DFT results

According to PBE0-D3(BJ)//ωB97X-D3(BJ), the reactant complex of the gas-phase addition Mo((CH3)3CN)2Cl2 + N2H4 → Mo((CH3)3CNH)((CH3)3CN)(NH2NH)Cl2 (2S+1 = 1) (remark: not checked against measurements) has an enthalpy change from the free reactants at 298 K of -75.2 kJ mol⁻¹.
At the ωB97M-V//ωB97X-D3(BJ) level, the reactant complex of the gas-phase protolysis Rh(hfac)(CO)2 + (CH3)2NNH2 → Rh(CH3N(CH3)NH)(CO)2 + Hhfac (singlet; Hhfac: hexafluoroacetylacetone (enol), hfac: hexafluoroacetylacetonate) (remark: not checked against measurements) shows an enthalpy change from the free reactants at 298 K of -37.2 kJ mol⁻¹.
At the r2SCAN-D4//ωB97X-D3(BJ) level, the reactant complex of the gas-phase ligand exchange Ru(CH3)Cp(CO)2 + Zn(C2H5)2 → Ru(C2H5)Cp(CO)2 + Zn(C2H5)(CH3) (2S+1 = 1) (remark: not checked against measurements) shows an enthalpy change from the free reactants at 298 K of -16.1 kJ mol⁻¹.
According to PBE0-D3(BJ)//ωB97X-D3(BJ), the encounter complex in the gas-phase protolytic reaction of Sc(CH₃O)₂Br with CH₃OH yielding Sc(CH₃O)₃ and HBr (2S+1 = 1) (remark: not checked against measurements) has an enthalpy change from the free reactants at 298 K of -106.2 kJ mol⁻¹.
At the PBE0-D3(BJ)//ωB97X-D3(BJ) level, the reactant complex of the gas-phase oxidative addition Cu(acac) + CH3OH → CuH(CH3O)(acac) (singlet; acac: acetylacetonate) (remark: not checked against measurements) shows an enthalpy change from the free reactants at 298 K of -70.2 kJ mol⁻¹.
According to PW6B95-D3(BJ)//ωB97X-D3(BJ), the product complex of the gas-phase ligand exchange Al(CH3)2Cl + TiCl4 → Al(CH3)Cl2 + Ti(CH3)Cl3 (singlet) (remark: not checked against measurements) has an enthalpy change from the free reactants at 298 K of -71.4 kJ mol⁻¹.
At the ωB97M-V//ωB97X-D3(BJ) level, the pre-reaction complex of the gas-phase protolysis InF₃ + HN(CH₃)₂ → In(N(CH₃)₂)F₂ + HF (2S+1 = 1) (remark: not checked against measurements) shows an enthalpy change from the free reactants at 298 K of -160.3 kJ mol⁻¹.
At the PBE0-D3(BJ)//ωB97X-D3(BJ) level, the reactant complex of the gas-phase abstraction NbH3Cp2 + NH2 → NbH2Cp2 + NH3 (multiplicity: doublet) (remark: not checked against measurements) shows an enthalpy change from the free reactants at 298 K of -15.2 kJ mol⁻¹.
According to r2SCAN-D4//ωB97X-D3(BJ), the complex formed between YCl₃ and SiCl₃ prior to the gas-phase abstraction yielding YCl₂ and SiCl₄ (multiplicity: doublet) (remark: not checked against measurements) has an enthalpy change from the free reactants at 298 K of -65.8 kJ mol⁻¹.
At the ωB97M-V//ωB97X-D3(BJ) level, the reactant complex of the gas-phase ligand exchange Ti(CH3)CpCl2 + Al(CH3)3 → Ti(CH3)2CpCl + Al(CH3)2Cl (2S+1 = 1) (remark: not checked against measurements) shows an enthalpy change from the free reactants at 298 K of -43.2 kJ mol⁻¹.
According to PBE0-D3(BJ)//ωB97X-D3(BJ), the encounter complex in the gas-phase protolytic reaction of RuClF(CO)₃ with HF yielding RuF₂(CO)₃ and HCl (2S+1 = 1) (remark: not checked against measurements) has an enthalpy change from the free reactants at 298 K of -80.5 kJ mol⁻¹.
At the ωB97M-V//ωB97X-D3(BJ) level, the reactant complex of the gas-phase protolysis ReF6 + (CH3)2NNH2 → Re(CH3N(CH3)NH)F5 + HF (doublet) (remark: not checked against measurements; strong spin-orbit coupling is left out) shows an enthalpy change from the free reactants at 298 K of -73.2 kJ mol⁻¹.
At the PBE0-D3(BJ)//ωB97X-D3(BJ) level, the reactant complex of the gas-phase oxidative addition NbHCp2 + SiH2Cl2 → NbH(SiH2Cl)Cp2Cl (triplet state) (remark: not checked against measurements) shows an enthalpy change from the free reactants at 298 K of -22.6 kJ mol⁻¹.
According to PBE0-D3(BJ)//ωB97X-D3(BJ), the product complex for the gas-phase protonolysis reaction RuCl₂(CO)₃ + HI → RuClI(CO)₃ + HCl (2S+1 = 1) (remark: not checked against measurements) has an enthalpy change from the free reactants at 298 K of -100.5 kJ mol⁻¹.
According to PW6B95-D3(BJ)//ωB97X-D3(BJ), the encounter complex in the gas-phase protolytic reaction of IrF₆ with PH₃ yielding Ir(PH₂)F₅ and HF (spin quartet) (remark: not checked against measurements; strong spin-orbit coupling is left out) has an enthalpy change from the free reactants at 298 K of -57.8 kJ mol⁻¹.
According to PBE0-D3(BJ)//ωB97X-D3(BJ), the product-side complex on the gas-phase ligand-exchange pathway from SiBr₄ + AlI₃ to SiBr₃I + AlBrI₂ (2S+1 = 1) (remark: not checked against measurements) has an enthalpy change from the free reactants at 298 K of -36.7 kJ mol⁻¹.